DFT (r2SCAN) predicts that W diffusion along the coincidence interface of Rh(111) with Si-terminated 3C-SiC(111) (matched at 4:3 surface cells, rotated by 30°, SiC strained by 0.7% and 0.7%) (remark: this method missed its lab check; an idealized interface) has a W–V pair migration energy along [-101] (Rh sites) of 2.42 eV and a W–V pair migration energy along [1-21] (Rh sites) of 2.42 eV. DFT (LDA) predicts that tetragonal (P42/nmc) Hf0.5Zr0.5O2 with Sc on 3.12% of the cation sites and H on 1.56% of the anion sites (stress-free, one quasi-random Zr16Hf15ScO63H cell) (remark: not checked against measurements) has a smallest of the three pseudocubic lattice parameters of 5.015 Å, an intermediate-length cell edge in the pseudocubic setting of 5.015 Å and a longest edge of the pseudocubic cell of 5.099 Å. r²SCAN on HSE06 geometries predicts that the complex formed by substitutional Au and substitutional Al (Au(Si)–Al(Si)) in diamond cubic Si (charge 0, spin 1, about C3v symmetry, nucleus: Al with 3 Si at 2.43 Å and 1 Au at 2.56 Å, part of the defect, 2.56 Å from the atom with the most spin) (remark: the ground state is unsure) has a ²⁷Al quadrupolar coupling constant of 16.3 MHz and a net unpaired spin inside the atomic Voronoi polyhedron of 0.025 electrons. a mean-field microkinetic model on r²SCAN+rVV10//rev-vdW-DF2 (worse than guessing on published processes) gives the Hf(N(CH3)2)4-then-Si2H6 thermal ALD process for HfSi on Si-terminated HfSi(210) (axes b < c < a) (doses: 10 Pa for 2 s then 100 Pa for 10 s, with 5 s purges) (remark: this model missed its lab check; growth from the precursor alone may be false; the model has no sink for the precursor's carbon, so any that stays limits growth; saturation is unsure, as dense layers rebuild the surface; no growth of HfSi, with solid C favoured; that may be false, as this functional puts deposition too far uphill; not yet steady) a net Hf loading per cycle at T = 400 °C of 0.0051 atoms/nm² and a net Si loading per cycle at T = 400 °C of 0.010 atoms/nm². DD-r²SCAN gives F replacing O (F(O)) in α-quartz GeO2 in P3121 (net spin 0 μB at charge +1 and 1 μB at charge 0) (remark: one charge is never the lowest (negative U); one vibration describes it poorly; such values missed their lab check) an electron–phonon coupling strength (Huang–Rhys factor) in charge state +1, from the geometry of charge state 0 of 90, an accepting-mode phonon energy ħΩ for charge state +1, along the +1/0 configuration coordinate of 28 meV, an accepting-mode phonon energy ħΩ for charge state 0, along the +1/0 configuration coordinate of 22 meV and a free-to-bound emission linewidth at 0 K (hole capture in charge state 0) of 0.57 eV. r²SCAN+rVV10 gives the band of the wag of CH2 bonded to two C (2 modes per cell) at the reacting site after the step Ru(EtCp)2 → C14H17Ru* + H* (Ru(EtCp)2 dissociates at a C-H bond of an ethyl's CH3) on pristine Ir(111) (1.0 nm² cell) (remark: not checked against measurements; the product may have lower forms) an IR intensity per cell with the field normal to the surface of 0.5 km/mol. HISS predicts that Hg on Al's site in α-Al2O3 in R-3c (net spin 1 μB at charge +2 and 2 μB at charge +1) (remark: the carrier changes its orbital on the way; such barriers missed their lab check, and real ones can be far lower) has a Marcus barrier height for hole trapping at the defect with charge +1 of 0.05 eV. optB88-vdW//rev-vdW-DF2 predicts that loss of the acetylacetonate ligand from Al(acac)Cl2* giving AlCl2* + acac* on Al-terminated NiAl(100) (acac: acetylacetonate) (remark: this method puts whole depositions too far uphill; an adsorbate has partly split) has a ΔEr (each adsorbed species calculated separately) of 0.44 eV. RPBE//r²SCAN+rVV10 gives the ligand transfer F* + Zn(CH3)2 → CH3* + ZnF(CH3), which hands CH3 to the added Al atom (originally bonded to 5 F) on α-AlF3(01-12) with one added AlF3 unit (1.92 nm² cell) (remark: not checked against measurements) a ΔE_min of the bound states found relative to the separated reactants of -0.72 eV and a ΔE from the most strongly bound state found to the isolated products of 1.30 eV. DFT (r2SCAN) gives molybdenum interstitial in amorphous TeO2 (charge +2, mean over cells' lowest sites) (remark: this method missed its lab check; a learned potential made the glass) a minimum interatomic distance to Mo of 1.74 Å. r²SCAN+rVV10 predicts that a Ga atom (in C4H10Ga; bonded to 2 C, and to Ge of the surface) of reacted GaEt3 (split into C4H10Ga (on Ge) and C2H5 (on Si)) on bare Si0.5Ge0.5(100), with buckled dimers (p(2×2)) (coverage 0.82 per nm²) (remark: one random arrangement of the alloy; other products may be lower) has a d_Ga-C of 1.97 Å, a Ga(adsorbate)-Ge(surface) bond distance of 2.42 Å and a height above the topmost non-hydrogen atom of the adsorbate-free surface of 1.5 Å. DFT (r2SCAN) gives an O atom (bonded to 1 In and 2 Zn; 3.65 Å from the defect) at an O vacancy with one H 3.8 Å away (charge -1; as H on metal; the missing O was bonded to 3 In and 1 Zn; the metals nearest to the vacant site are Zn at 1.8 Å, In at 1.8 Å, In at 2.2 Å, Zn at 2.9 Å and In at 3.2 Å) in indium zinc oxide (amorphous, 2 In per 1 Zn) (remark: such values missed their lab check; a learned potential made the glass; it may ionize in a larger cell; metals trap two of the electrons, and in HSE06 such forms are almost never as stable as charge +1) a ¹⁷O C_Q of 3.83 MHz and an EFG asymmetry parameter η of 0.73. DD-PBE0 on HSE06 geometries gives the complex formed by a vacancy on the O sublattice and Sc replacing Mg (V(O)–Sc(Mg)) in MgO in Fm-3m (charge 0, spin 1/2, about C2v symmetry, nucleus: Sc with 5 O at 2.13 to 2.25 Å, part of the defect and with the most spin) (remark: transition-metal guests' couplings missed their lab check; the orbital term is left out, and may be large) a ⁴⁵Sc isotropic hfc constant of -58.9 MHz and an axial anisotropic part b of the scandium-45 hyperfine tensor (A∥ = a + 2b) of -35.2 MHz. r²SCAN+rVV10 on rescaled r²SCAN geometries gives sulfur trapped by the iridium vacancy in IrSi in Pnma (S next to 4 Si and 1 Ir) (remark: not checked against measurements) a vacancy trapping energy of interstitial sulfur neglecting zero-point energy (positive when trapping is favorable) of 2.38 eV and an energy released when the vacancy captures an interstitial S atom (positive if exothermic, with r²SCAN zero-point correction) of 2.41 eV. ωB97X-D3(BJ) predicts that the precursor complex for the gas-phase InF3 + SiHCl → In(SiHClF)F2 insertion (singlet) has a S − ΣS(free reactants) at 298 K, 1 bar of -151.3 J/(mol K), an In–Cl bond length (additional bond between the reactants) of 2.39 Å, a Mayer bond order for the additional inter-reactant In-Cl bond of 0.65 and a sum of Hirshfeld atomic charges Σq over the fragment from reactant 1 of -0.03 e. PBE0-D4//rev-vdW-DF2 gives solid C3H6NSb (SMILES [CH3][Sb]([CH3])[C]#N) (molecular crystal, space group C2/c, 4 formula units per primitive cell) (remark: the same calculation in rev-vdW-DF2 missed its lab check on differences between like compounds; melting and decomposition are ignored) a log10 of the vapor pressure in Pa at 25 °C of 0.2, a log10 of the vapor pressure in Pa at 75 °C of 2.3, a log10 of the vapor pressure in Pa at 125 °C of 3.8 and a temperature for a sublimation pressure of 1 Torr of 344 K.